Computed values

* Mo in Im-3m, no. 229, substitutional Al-P pair (both on Mo sites), 108-site supercell, 2.90 Å apart, on lattice sites 2.73 Å apart, sharing no host neighbours: RPBE on rescaled r2SCAN geometries (remark: the same calculation in r2SCAN missed its lab check on indium's pairs in Cu and Ag) E_b (positive if bound) -0.376 eV